First-principles data

Task: estimate the r²SCAN result for F12 Mo2 Nb1 V1 (I4/mmm, no. 139) (remark: not the ground state; doubtful: two programs disagree under PBEsol).
Answer: average volume per atom 16.8 Å3/atom

Task: estimate the GGA-PBEsol result for Hg1 Ir1 La2 Rh2 (C2/m, no. 12).
Answer: average volume per atom 19.5 Å3/atom